First-principles data

formula & system & theory & remark & electron affinity [eV] \\
\hline
PtS₄Sn & 2D slab & PBE & - & 4.91 \\
S₂Sb₂SnTe₂ & 2D slab, -1% in-plane biaxial strain & revPBE & doubtful & 4.19 \\
Mo₂SSe₃ & 2D slab, in-plane uniaxial ε = +2%, ⊥ shortest lattice translation & PBEsol & doubtful & 3.85 \\
Se₃TeW₂ & 2D slab & PBE & doubtful & 3.77 \\
SeTeV & 2D slab & PW91 & doubtful & 5.25 \\
In5GaTe4Se2 & sheet & HSE06 & - & 3.59 \\
BiMnSbTe₄ & 2D slab & LAK & - & 3.72 \\
MoS₅SeW₂ & 2D slab, uniaxial strain of +0.5% parallel to the shortest primitive vector & PBE & doubtful & 4.08 \\
Sb₂SeTe₂ & 2D slab & PBE & - & 4.03 \\
SSeTi & 2D slab, fixed ZrSSe cell & PBE & doubtful & 5.52 \\
Hf₂SSe₃ & 2D slab & revTPSS & - & 5.07 \\
ScTeCl & sheet & r2SCAN & - & 4.92 \\
HfS₂Se₂Ti & 2D slab & r2SCAN & - & 5.46 \\
MoTe₆W₂ & 2D slab & HSEsol & - & 3.49 \\
SbScSeTe₂ & 2D slab & PBE & doubtful & 4.97 \\
indium monofluoride (InF) & 2D slab & vdW-DF-cx & - & 2.62 \\